Calculated properties

At the r2SCAN+rVV10 on rescaled rev-vdW-DF2 geometries level, subsurface interstitial S under the Si-terminated C49-TiSi2(021) surface (axes a < c < b, 1.2 S atoms/nm², most stable site up to 2.37 Å deep) (remark: the same calculation in rev-vdW-DF2 missed its lab check on pure metals; the real surface would probably be partly covered by its own adatoms; a host atom moved far off its site; metastable, as a structure with a displaced host atom lies over 1 eV lower) shows a sulfur absorption energy from H2S gas with release of H2 gas (positive = endothermic) of 2.92 eV and an E − E(S on surface) of 4.85 eV. At the rev-vdW-DF2 level, interstitial chlorine just below the titanium (0001) surface (1.9 Cl atoms/nm², most stable site up to 2.15 Å deep) (remark: this method missed its lab check on pure metals; magnetic, but relaxed without spin) shows an absorption energy E_abs of Cl referenced to HCl(g) − 1/2 H2(g) (negative when exothermic) of 0.22 eV and an E − E(Cl on surface) of 3.08 eV. At the RPBE on rescaled rev-vdW-DF2 geometries level, P absorbed interstitially below the stepped Ir(211) surface (1.4 P atoms/nm², most stable site 2.15 to 4.3 Å deep) (remark: the same calculation in rev-vdW-DF2 missed its lab check on pure metals; metastable, as a structure with a displaced host atom lies over 1 eV lower) shows a ΔE_abs for PH3(g) → P(abs) + 3/2 H2(g) (negative if exothermic) of 2.91 eV and an E − E(P on surface) of 5.17 eV. At the BEEF-vdW on rescaled rev-vdW-DF2 geometries level, subsurface interstitial C under the ferromagnetic Ni(111) surface (2.1 C atoms/nm², most stable site up to 2.15 Å deep) (remark: the same calculation in rev-vdW-DF2 missed its lab check on pure metals) shows a C absorption energy relative to CH4(g) − 2 H2(g) (negative if exothermic) of 1.73 eV and an E − E(C on surface) of -0.49 eV. According to rev-vdW-DF2, interstitial chlorine just below the ruthenium (10-10) surface (1.4 Cl atoms/nm², most stable site 2.15 to 4.3 Å deep) (remark: this method missed its lab check on pure metals; metastable, as a structure with a displaced host atom lies over 1 eV lower) has an absorption energy E_abs of Cl referenced to HCl(g) − 1/2 H2(g) (negative when exothermic) of 7.10 eV and an E − E(Cl on surface) of 8.83 eV. At the RPBE on rescaled rev-vdW-DF2 geometries level, subsurface interstitial C under the Si-terminated MnP-type RhSi(011) surface (axes b < a < c, 1.3 C atoms/nm², most stable site up to 2.15 Å deep) (remark: the same calculation in rev-vdW-DF2 missed its lab check on pure metals) shows a C absorption energy relative to CH4(g) − 2 H2(g) (negative if exothermic) of 4.21 eV and an E − E(C on surface) of 1.08 eV.